DFT-r2SCAN predicts that NaRhCl6 in R-3, No. 148 has a volume of 23 Å3/atom.
DFT-r2SCAN predicts that ordered AlP0.5Sb0.5 in P3m1, No. 156 has a volume of 25 Å3/atom.
HSE06+D3(BJ) gives H2Hg2O3 in P-3m1, No. 164 a volume of 12 Å3/atom.
MACE-MPA-0 (machine-learned potential) predicts that WAlS4 in Cmmm, No. 65 (sheared by +5.4% between the [100] and [001] axes) (remark: without LO-TO splitting) has a highest-frequency Γ mode without LO–TO splitting of 431 1/cm.